According to SOGGA11, a substitutional Zr impurity at the Sc site (next to 6 Cl) in scandium nickel chloride (Sc₇NiCl₁₂) in R3̄ (1 in 14) (remark: doubtful: it includes the strain energy of another functional's geometry) has a substitution energy of 1.7 eV. According to DFT-HSE06, a (112̄0) thin film of zirconium indium nitride (Zr₂InN) (about 10 Å thick (on the ordered crystal's own axes)) has an electronic DOS in a window of about ±0.2 eV centered on the Fermi energy of 0.318 states/eV per atom. At the r²SCAN+rVV10 level, double perovskite Sr₂CoWO₆(100) in I4/m (5.5 Å film) (remark: not the ground state) shows a magnetization M of 0.3 μB/atom. According to WC, the Mg-Sc-Zr compound Mg₃ScZr₂ in C2/m has an electronic DOS in a window of about ±0.4 eV centered on the Fermi energy of 0.932 states/eV per atom. According to DFT-r2SCAN, a substitutional Te impurity at the S site (site 3 of 3) in zirconium tin sulfide (Zr₂SnS₆) in P3̄m1 (1 in 24) (remark: doubtful: it includes the strain energy of another functional's geometry) has a substitution energy of 1.3 eV. At the DFT-r2SCAN level, a substitutional P impurity at the Ti site in anatase (TiO₂) (1 in 10) shows a unit-cell parameter a of 3.748 angstrom, a c of 9.432 angstrom, an average bond length at the dopant site (6 nearest neighbors) of 1.722 angstrom and a change in cell volume per atom of -3.121 %. According to DFT-r2SCAN, the (112̄0) surface plane of lanthanum cobalt nickel oxide (La₂CoNiO₆) in R3̄ (8.1 Å film) has a work function of 5.1 eV. At the HSE12 level, the (100) surface of YInSe3 in P21/m (7.0 Å film) shows a calculated smallest valence-to-conduction band gap at the same k-point of 3.087 eV. According to DFT-r2SCAN, the (101̄0) surface plane of rhodium palladium arsenide (RhPdAs) in P6̄2m (22.3 Å film) has an E_surf of 1.5 J m⁻². According to r²SCAN+D4, B5N4P in I-4 has a harmonic mean of the directional hole effective masses of 0.544 m_e. According to r²SCAN+D4, a two-dimensional structure of AgC₄N₃ in Ima2 (2 layers) has a CBM effective mass of 1.68 m_e. At the DFT (LDA) level, hafnium oxide (Hf₄O₅) in I4/m shows an electronic DOS in a window of about ±0.4 eV centered on the Fermi energy of 0.333 states/eV per atom. At the HSE12s level, the Ta-Pd-Ir compound Ta₈PdIr₂₃ in P4/mmm shows an electronic DOS in a window of about ±0.4 eV centered on the Fermi energy of 0.248 states/eV per atom. At the PET-OMAD-S (machine-learned potential) level, Hg substituting for Ga (10-fold site) in ScPdGa4 in P21/m (1 in 16) shows a substitution energy of 0.4 eV. According to DFT-PBEsol, CaFeO₂Cl(100) in C2/m (14.1 Å film) (remark: not the ground state) has a magnetization M of 0.7 μB/atom. At the DFT-r2SCAN level, Pd substituting for Cu (next to 3 Ga and 6 La) in LaCuGa in P31m (1 in 18) shows an electronic DOS in a window of about ±0.4 eV centered on the Fermi energy of 0.531 states/eV per atom. At the MS-B86bl level, Sn substituting for In in D019 Ti3In in P63/mmc (1 in 6) (remark: doubtful: it includes the strain energy of another functional's geometry) shows a substitution energy of -0.8 eV. According to HISS, the (001) surface of LaIrGe2 in Cmcm (8.7 Å film) (remark: doubtful: it includes the strain energy of another functional's geometry) has an E_surf of 1.2 J m⁻². At the WC level, the Hf-Ti-Ru compound HfTiRu in Cmcm shows an electronic DOS in a window of about ±0.4 eV centered on the Fermi energy of 1.017 states/eV per atom. According to DFT (LDA), As substituting for Si in Ti6GaSi in P-6m2 (1 in 6) has an electronic DOS in a window of about ±0.4 eV centered on the Fermi energy of 1.032 states/eV per atom. According to DFT-PBEsol, a neutral vacancy on the Mg sublattice (8-fold site) in ordered Mg₀.₇₅Zn₀.₂₅La in P4/mmm (32-atom cell) has an electronic DOS in a window of about ±0.4 eV centered on the Fermi energy of 1.072 states/eV per atom. At the DFT (LDA) level, the (111) surface of Ti3Te in Pm-3m (9.4 Å film) shows a work function of 3.7 eV. According to DFT-r2SCAN, a substitutional Pb impurity at the Ti site in rhombohedral BaTiO₃ (1 in 7) has a substitution energy of 7.7 eV. At the PBEsol+SOC level, copper zirconium fluoride (CuZrF₆) in C2/m shows a magnetization M of 0.1 μB/atom. At the DFT-r2SCAN level, a substitutional Fe impurity at the Au site in δ-AuSn (1 in 16) shows an electronic DOS in a window of about ±0.4 eV centered on the Fermi energy of 0.336 states/eV per atom, a spin polarisation of the electronic states near the Fermi level of -11.09 %, a cell spin magnetic moment of 2.571 Bohr magnetons and a largest atomic spin magnetic moment of 2.842 Bohr magnetons. At the PET-OMAD-S (machine-learned potential) level, a neutral Rh-on-Sn antisite in YRh5SnP2 in P4/mmm (36-atom cell, from the pure elements) shows a formation enthalpy of 2.7 eV. According to DFT-r2SCAN, a substitutional Zn impurity at the Co site (site 1 of 2) in Mn-Fe-Co compound MnFe₄Co₂ in R3m (25% Zn) has a unit-cell parameter a of 2.609 angstrom, a c of 43.71 angstrom, an average bond length at the dopant site (12 nearest neighbors) of 2.613 angstrom and a change in cell volume per atom of 2.090 %. According to r²SCAN+D4, a neutral native Se interstitial in Zn₆S₅Se in C2 (36-atom cell, from the pure elements) (remark: doubtful: it includes the strain energy of another functional's geometry) has a formation enthalpy of 2.4 eV. At the r²SCAN+D3(BJ) level, the (0001) surface plane of Ca-Mg compound Ca₃Mg₄ in P6₃/m (8.2 Å film) shows a work function of 3.3 eV. At the DFT-r2SCAN level, Y₄Sb₃S in Cmmm shows an electronic DOS in a window of about ±0.4 eV centered on the Fermi energy of 0.261 states/eV per atom. According to PET-MAD-S 1.6 (machine-learned potential), Ta₄Nb₃VW₄Mo₄ in Amm2 has an atomic volume of 17 A^3/atom. According to PBEsol+D3(BJ), the (100) surface plane of barium bismuth oxide (Ba₄Bi₂O) in I4mm (10.4 Å film) has a CBM depth below vacuum of 0.9 eV.